Task: estimate the transition-state theory on optB88-vdW//r2SCAN+rVV10 result for the reaction Si-H* + Ru(EtCp)2 → Si-Ru(EtCp)* + EtCpH (Ru(EtCp)2 = bis(ethylcyclopentadienyl)ruthenium) at a full inhibitor layer of butylphosphonic acid (bound by BuPO3H2 + H* → PC4H10O3* + H2; 5.1 per nm²), less one molecule per cell, on dimerized Si(100)-(2×1) surface saturated with one H atom per dimer atom (surface cell area 1.18 nm², p = 10 Pa) (remark: not checked against measurements; a structure isn't fully relaxed; a surface atom is drawn up, over an unknown barrier; from a constrained structure, not a true saddle; its electronic state is in doubt; other bonds change too; the final products' energy is unknown; with estimated vibrations).
Answer: log10 of net reaction events per site per second at 150 °C, disregarding competing reactions -68.8, log10 of net reaction events per site per second at 250 °C, disregarding competing reactions -56.3 and log10 of net reaction events per site per second at 350 °C, disregarding competing reactions -47.8

Q: What does transition-state theory on optB88-vdW//r2SCAN+rVV10 give for the reaction O-H* + SiH2(NEt2)2 → O-SiH2(NEt2)* + HNEt2 (SiH2(NEt2)2 = bis(diethylamino)silane) at a full inhibitor layer of (dimethylamino)trimethylsilane (bound by SiMe3(NMe2) + H* → SiC3H9* + C2H7N; 2.8 per nm²), less one molecule per cell, on a-SiO2 (4.1 OH/nm²) (surface cell area 1.45 nm², p = 10 Pa) (remark: not checked against measurements; one patch of a glass that a learned potential made; the slab has a lower form; with estimated vibrations)?
A: The log10 of net reaction events per site per second at 150 °C, disregarding competing reactions is 0.8, the log10 of net reaction events per site per second at 250 °C, disregarding competing reactions is 0.0 and the log10 of net reaction events per site per second at 350 °C, disregarding competing reactions is -0.6.